First-principles data

In6AlAs4Sb3 [R3m]; GGA-PBE; formation energy -0.2 eV/atom
Mn2Fe3Co3 [Pmm2]; GGA-PBEsol (remark: doubtful); formation energy 0.0 eV/atom
LiNa2CuSe2 [P-6m2]; r2SCAN+D3(BJ)-ATM; formation energy -1.0 eV/atom
HfNb2TaSi4 [Pmm2]; GGA-PBEsol (remark: doubtful: it includes the strain energy of another functional's geometry); formation energy -0.4 eV/atom
CuZnH2 [P4/mmm]; LDA (remark: doubtful: it includes the strain energy of another functional's geometry); formation energy 0.4 eV/atom
TaRu [R-3m]; GGA-PBE (remark: doubtful: it includes the strain energy of another functional's geometry); formation energy 0.0 eV/atom
ZnGeSi2P4 [I-4]; PET-OMat-S (machine-learned potential); formation energy -0.1 eV/atom
ScZrTaV [Pmm2]; MACE-MPA-0 (machine-learned potential); formation energy 0.3 eV/atom